DFT results

- L12 Ag₃In, Zn on the Ag site (Zn_{Ag}), on 1 of 24 sublattice sites: HSE (remark: doubtful) average DOS within approximately ±0.4 eV of the Fermi level 0.274 states/eV per atom
- hafnium telluride Hf₂Te₃ (R-3, No. 148): r2SCAN+D3(BJ) average DOS within approximately ±0.4 eV of the Fermi level 0.447 states/eV per atom
- yttrium zirconium arsenide Y₂ZrAs₃ (I4/mmm, No. 139), (1 1 0) face, 11.2 Å thick layer: PET-OMAD-S (machine-learned potential) surface formation energy 0.71 J/m²
- BaCaPb (P4/nmm), (101) surface, 13.3 Å film: rev-vdW-DF2 work function φ 3.70 eV
- La2ScFeO6 (P-1), neutral La vacancy, 30-atom cell: HSE (remark: not the ground state; doubtful: the run may have ended in a false, metastable or unconverged electronic or spin state) calculated widest band gap in the vicinity of the Fermi level 1.531 eV, calculated occupied-unoccupied gap 1.531 eV, M_tot per cell 10 μ_B
- intermetallic Au₇Bi (Fm-3m, No. 225), neutral Au-on-Bi antisite defect (Au_{Bi}), 32-atom supercell, Au-rich conditions: GGA-PBEsol ΔE_f -0.12 eV
- In₃GaTeSe₃ (Pmn2₁, No. 31): evGW@r2SCAN calculated widest band gap in the vicinity of the Fermi level 1.364 eV, calculated occupied-unoccupied gap 1.364 eV
- intermetallic IrNi₅Zn₄(1 0 1) (P4/mmm, No. 123), 10.4 Å thick layer: r²SCAN surface formation energy 2.11 J/m²